Computed values

The (010) surface of AlInTe₃ in P2₁/c (8.1 Å slab) was studied in HSE12+SOC, where its theoretical band gap equals 2.05 eV.
Within HISS, the (100) surface of Al₄RhRu₃ in I4/mmm (8.4 Å slab) is found to have a theoretical band gap of 0.00 eV.
Pd₂YGe₂ in I4/mmm was studied in HSE06, where its theoretical band gap equals 0.00 eV.
Within vdW-DF-cx, InMg₂AsN₄ in Pmn2₁ is found to have a theoretical band gap of 1.41 eV.
The (101̄0) surface of Cu₄Hf₃Si₂ in P6̄2m (10.8 Å slab) was studied in HSE06, where its theoretical band gap equals 0.00 eV.
The (112̄0) surface of sodium peroxide in P6₃/mmc (7.4 Å slab) was studied in HISS, where its theoretical band gap equals 3.62 eV.
Os₂GdSi₂ in I4/mmm was studied in PBEsol+SOC, where its theoretical band gap equals 0.00 eV.
Within r2SCAN, InHgTlCl₆ in P312 is found to have a theoretical band gap of 2.95 eV.
The (112̄0) surface of Ni₂Ru₅ in R3̄m (4.0 Å slab) was studied in PBEsol, where its theoretical band gap equals 0.00 eV.
NbV3O10 in P1 was studied in mBEEF, where its theoretical band gap equals 1.82 eV.
PtSrPoO₆ in P312 was studied in HISS, where its theoretical band gap equals 3.26 eV.
The (112̄0) surface of CoRh in P3̄m1 (7.8 Å slab) was studied in PBEsol, where its theoretical band gap equals 0.00 eV.